1. GaN (gallium(III) nitride), Mo at an interstitial site: r2SCAN with HSE06 band edges (remark: further charges may be stable) emission width at 300 K (electron capture at charge +3) 0.49 eV
2. BaN₂ (barium diazenide) (space group No. 15): DFT (r2SCAN) net magnetic moment 0.00 μB per atom
3. monoclinic gallia, pair made of O-site C and Ga-site Hf: DFT (r2SCAN) metastable transition level above valence band (+1/0) 2.39 eV, metastable transition level above valence band (0/-1) 2.27 eV
4. SiSe₂ (silicon(IV) selenide) (space group No. 140), Si-site As: r2SCAN+rVV10 with HSE06 band edges unpaired electrons (charge +1) 0.00, unpaired electrons (charge 0) 1, unpaired electrons (charge -1) 0.00
5. tetragonal strontium magnesium tungstate, (001) face, MgWO₄-terminated, with Sr₂O₂ beneath, from the bulk band edges: DFT (r2SCAN) electron affinity 2.91 eV
6. C₂₀H₄₄Li₂N₄ (space group No. 2), (100) face, terminated by H (out of 3 H), with 2 H (out of 3 H) and CH beneath, from the bulk band edges: hybrid DFT (HSE06) ionization potential 4.10 eV
7. Bi3Ga5O12 (space group Ia-3d), interstitial O: r2SCAN with HSE06 band edges (remark: further charges may be stable) transition level above valence band (0/-2) 1.47 eV, transition level below conduction band (0/-2) 2.94 eV
8. α-platinum(IV) oxide (space group No. 186), O-site N, 2b site (1/3, 2/3, 0.39): r2SCAN+rVV10 with HSE06 band edges transition level above valence band (+1/0) 0.61 eV, transition level below conduction band (+1/0) 2.43 eV, transition level above valence band (0/-1) 1.90 eV, transition level below conduction band (0/-1) 1.15 eV
9. AgAuF5 (space group P-1), (01-1) surface, ending in F over F and AgAuF, from the bulk band edges: DFT (r2SCAN) electron affinity 7.41 eV
10. Ag2VO2(AsO4) (space group P-1), Ni on V's site, in the growth that favours it most: r2SCAN with HSE06 band edges formation energy with Fermi level in mid gap 3.12 eV
11. B2 Ge2 O8 Sr1 (space group No. 62), (001) face, Ge₂O₂-terminated, with O beneath: DFT (r2SCAN) filled surface states above valence top 0.65 eV, tensile surface stress averaged over directions 1.0 N/m
12. Al2 Mg3 O12 Si3 (space group No. 230), Mg-site Ce: r2SCAN with HSE06 band edges unpaired electrons (charge +2) 0.00, unpaired electrons (charge +1) 1, unpaired electrons (charge -1) 1
13. 4H-SiC (space group P63mc), Ti on Si's site next to interstitial N: DFT (r2SCAN) (remark: Ti_Si–N_i can rearrange into a lower defect) transition level above valence band (+2/+1) 0.02 eV, transition level above valence band (+1/0) 0.32 eV, transition level above valence band (0/-1) 1.08 eV
14. Ba3 F3 N1 (space group No. 11), Ba-site K, Wyckoff position 2e at (0.22, 0.25, 0.92), chemical potentials fixed by the host's decomposition products: r2SCAN with HSE06 band edges (remark: further charges may be stable) formation energy with Fermi level at valence band top (charge -1) 2.03 eV
15. O13 Sc2 Te5 (space group No. 2), (021) face, terminated by 2 O, with Sc₂Te₃O₇ beneath: r2SCAN+rVV10 computed gap at face 2.99 eV
16. Ta₂O₅ (tantalum(V) oxide) (space group No. 5): DFT (r2SCAN) cohesive energy with spin-orbit coupling 6.85 eV/atom [experiment: Ta2O5 (phase not stated): cohesive energy 7.16 eV per atom (atomization enthalpy at 298 K, from measured heats, thermochemical cycle)]